Simulation summary

alpha-aluminum oxide (space group R-3c), (C_{Al}–Ge_{Al}) defect complex by HSE06 (remark: C_Al–Ge_Al(-6) has rearranged away from the named sites; some electrons of C_Al–Ge_Al(-6) may be the host's own; C_Al–Ge_Al(-6) may not be converged) => metastable (-5/-6) thermodynamic transition level above the valence band edge 7.24 eV, metastable (-5/-6) thermodynamic transition level below the conduction band edge 0.87 eV
(10-10)-oriented Na2UF6 surface (space group P-3), terminated by a half-occupied layer of Na, with 2 F beneath, from the bulk band edges by HSE06 => conduction band minimum below the vacuum level 2.2 eV
β-silicon nitride, (C_{Si}–Mg_{Si}) defect complex by HSE06 => binding energy Eb (positive means attraction) for EF at midgap 0.46 eV, binding energy Eb (positive means attraction) for neutral pair from neutral constituents 2.75 eV
Mg3Sn (space group P63/mmc), (10-10) surface, ending in MgSn over 2 Mg by r2SCAN => vertical relaxation of surface magnesium (negative towards the centre of the slab) 0.02 Å, vertical relaxation of surface tin (negative towards the centre of the slab) -0.07 Å
(011)-oriented AgPS surface (space group Pnma), Ag-terminated, with P beneath, from the bulk band edges by r2SCAN => conduction band minimum below the vacuum level 4.8 eV
Lu3ScO6 (space group R-3), point defect Sc_{i} by r2SCAN with HSE06 band edges => (+3/+2) thermodynamic transition level above the valence band edge 3.92 eV, (+3/+2) thermodynamic transition level below the conduction band edge 2.03 eV, (+2/+1) thermodynamic transition level above the valence band edge 4.38 eV, (+2/+1) thermodynamic transition level below the conduction band edge 1.58 eV, (+1/0) thermodynamic transition level above the valence band edge 5.36 eV, (+1/0) thermodynamic transition level below the conduction band edge 0.59 eV
Ca3MgNi2 (space group C2/m), (100) surface, ending in Ca over Ca and Ca by r2SCAN+rVV10 => E_vac − EF 2.9 eV
Bi2GeTe4 (space group R-3m), point defect V_{Te}, direct coordinates 0 0 0.13, Wyckoff symbol 6c by r2SCAN+rVV10 with HSE06 band edges (remark: further charges may be stable) => ZPL energy for electron capture by the -1 charge state 0.69 eV, reorganization energy for electron capture by the q = -1 defect 0.39 eV, mean energy of the phonons coupled to electron capture by a center of charge -1 6 meV, Huang–Rhys factor (lower bound) for electron capture in the -1 charge state 61.5, classical electron capture barrier for charge state -1 0.06 eV